the reaction Ir(cod)(Cp)* + H* → Ir(cod)* + CpH* on Ir(211) (cod: 1,5-cyclooctadiene) was studied in RPBE//rev-vdW-DF2 (remark: an adsorbate's ring lies on the surface, and has nearly left its metal; the saddle is only one stage's, and another may be higher; the barrier may be far too high, as the path may not begin at the reactant's lowest pose; DFT didn't follow the whole path), where its E_act vs. separately adsorbed reactants equals 2.69 eV. the reaction Ru(PhEt)(chd)* + O* → Ru(cyclo[C(CH2CH2)CHCHCHCHCH])(chd)* + OH* on Ru(10-15) precovered with 5.9 O per nm² (1.69 nm² cell, PhEt: ethylbenzene, chd: 1,3-cyclohexadiene) was studied in optB88-vdW//rev-vdW-DF2 (remark: the same calculation in rev-vdW-DF2 missed its lab check on clean surfaces' barriers; a bond is so stretched that an adsorbate may be little more than its pieces; the layer rearranges into a higher form than its reference, and a lower one may exist; the barrier may be far too high, as the path may not begin at the reactant's lowest pose; the search may have missed a lower arrangement of the layer), where its E_act vs. separately adsorbed reactants equals 2.44 eV. the reaction Mo(CH2CHCH2)4* + O* → Mo(CH2CHCH2)3* + CH2CH(CH2)O* on Mo(110) precovered with 9.1 O per nm² (1.75 nm² cell) was studied in rev-vdW-DF2 (remark: this method missed its lab check on clean surfaces' barriers; the barrier may be far too high, as the path may not begin at the reactant's lowest pose; the path's real top is probably higher; only an estimate, as no saddle converged), where its E_act vs. separately adsorbed reactants equals 2.70 eV. the reaction Rh(acac)(cod)* + O* → Rh(cyclo[CCH2CH2CHCHCH2CH2CH])(acac)* + OH* on Rh(211) precovered with 7.9 O per nm² (1.78 nm² cell, acac: acetylacetonate, cod: 1,5-cyclooctadiene) was studied in optB88-vdW//rev-vdW-DF2 (remark: the same calculation in rev-vdW-DF2 missed its lab check on clean surfaces' barriers; the surface itself rearranges; the layer rearranges into a higher form than its reference, and a lower one may exist; the barrier may be too high, as the path starts above the reactants' lowest state), where its E_act vs. separately adsorbed reactants equals 2.34 eV.